DFT results

Calculations on a MgHf₅N₆(101̄) slab [C2/m] with r²SCAN yield a work function of 1.83 eV.

Calculations on Sc₅Zr₅Ga₆ [Amm2] with r²SCAN (remark: 38% if the elements aren't told apart) yield a share of the equilibrium shape on its main form of face of 19 %.

Calculations on CdCN2 [R-3m] with r2SCAN+rVV10 yield a magnetic moment of 0.00 μB/atom.

Calculations on BaIn₄Se₇ [Pmn2₁] with r2SCAN+rVV10 yield a shear modulus of 8 GPa and a Young's modulus of 23 GPa.